tetragonal Ti2SiAsTe2 in P-4m2, freestanding sheet, 1 layer / LDA / E_f -0.67 eV/atom
tetragonal Sc4ZrRh5 in P4/mmm / PBEsol / E_f -0.95 eV/atom